{"formula": "GaInO3", "sg": "R3m", "xc": "GGA-PBEsol", "lowest optical phonon at the zone centre (negative if imaginary) [cm⁻¹]": 88.11}
{"formula": "Cs2Ca2PAs", "sg": "I-4m2", "xc": "MACE-MPA-0 (machine-learned potential)", "formation energy [eV/atom]": -0.83}
{"formula": "Hf3ZrS8", "sg": "R-3m", "case": "on the lattice of Hf3VS8", "xc": "rev-vdW-DF2", "mean distance to the nearest neighbour [Å]": 2.523, "mean distance from the Zr site to its 6 nearest neighbours [Å]": 2.541}
{"formula": "SC16 gallium arsenide", "observed": "GaAs (F-43m): bulk modulus = 75.2 GPa (300 K)", "xc": "GGA-PBEsol", "bulk modulus [GPa]": 68}
{"formula": "Be2Ge2PSbAs2", "sg": "P1", "case": "P1 order with 67% unlike pairs", "xc": "MACE-MPA-0 (machine-learned potential)", "volume [Å³/atom]": 20.8}
{"formula": "Ga5Sn3", "sg": "P4/mmm", "xc": "HSE", "remark": "doubtful: it relaxed to a cell whose proportions differ from the given one's by over 8%", "volume [Å³/atom]": 22.2}
{"formula": "Ta11Mo", "sg": "Immm", "xc": "DFT-LDA", "density of states within about 0.4 eV of the Fermi level [states/eV per atom]": 1.236}
{"formula": "IrCo2Ni8", "sg": "C2/m", "xc": "GGA-PBEsol", "density of states within about 0.4 eV of the Fermi level [states/eV per atom]": 1.369, "spin polarisation near the Fermi level [%]": -44.13, "largest spin moment on one atom [μB]": 1.739}